First-principles data

1. RbCsZn2As2 in P-3m1: PBEsol E$_f$ -0.4 eV per atom
2. CdHgMg$_2$SSe$_3$ in Amm2: MACE-MPA-0 (machine-learned potential) cell volume per atom 28 A^3/atom
3. rubidium sodium phosphide RbNa$_2$P in Fm$\bar{3}$m: PBEsol (remark: doubtful) one-third of the trace of the high-frequency dielectric tensor 7.594, direction-averaged n(0) 2.756
4. cadmium chromium fluoride CdCrF$_6$ in R$\bar{3}$, in the ZnCrF$_6$ lattice: PBEsol (remark: without LO-TO splitting) highest Γ-point phonon frequency 625 cm^-1
5. PdNiAgIn$_2$ intermetallic in P3m1, under an applied pressure of 12 GPa: LAK DOS within ~0.2 eV of E$_F$ 0.502 states/eV per atom
6. ScAlTa2O8 in Cmmm: PBEsol cell volume per atom 11 A^3/atom
7. Ag2ZnBr4 in I-4: SevenNet-0 (machine-learned potential) K$_0$ 12 GPa
8. Ga2SbBi in P-4m2, on the lattice of In2SbBi: PBEsol DOS within ~0.2 eV of E$_F$ 0.129 states/eV per atom
9. blue gold (AuIn$_2$): rMS-RPBEl DOS within ~0.4 eV of E$_F$ 0.331 states/eV per atom
10. Bi$_2$Na$_2$O$_2$SSe in P4mm, uniaxial strain ε = +0.75% along [001]: r²SCAN+D4 frequency of the lowest Γ-point optical mode (negative values denote imaginary frequencies) -34.41 cm^-1, one-third of the trace of the high-frequency dielectric tensor 7.174, direction-averaged n(0) 2.678
11. Cu2ZnSnS4 in I-4, +2.4% biaxial strain in the (001) plane: PBEsol+D3(BJ) energy difference ΔE with respect to the unstrained lattice 5.359 meV atom⁻¹, mean biaxial stress (tension positive) 1.973 GPa
12. Pt$_5$Au intermetallic in P4/mmm, biaxial ε$_∥$ = -2.4%, (001) plane: WC DOS within ~0.2 eV of E$_F$ 1.421 states/eV per atom
13. V$_2$W$_3$ intermetallic in R$\bar{3}$m: HSE06 (remark: without LO-TO splitting) highest Γ-point phonon frequency 301 cm^-1
14. SrPd2Si2 in I4/mmm: PBEsol resistivity ρ at 300 K 22 μΩ·cm
15. CaF$_6$Ge in Fm$\bar{3}$m, in the CaTiF$_6$ lattice: HSE06+BSE exciton binding energy (lowest direct state) 3.228 eV, energy of the lowest optically active exciton 6.175 eV, 589 nm refractive index with excitonic contributions included 1.427
16. ordered Mg$_{0.75}$Zn$_{0.25}$O in C2/m, biaxial ε$_∥$ = +1.5%, (100) plane: r2SCAN calculated minimum direct energy gap 4.361 eV